Calculated properties

According to Meep, on r2SCAN with the gap of HSE06, ReO3-type CaZrF6 has a flat-lens zone efficiency η under 365 nm illumination of 10.1 %.

At the r2SCAN meta-GGA level, Pr2Ni2In (P4/mbm) shows a mean atomic volume of 21.9 A^3/atom.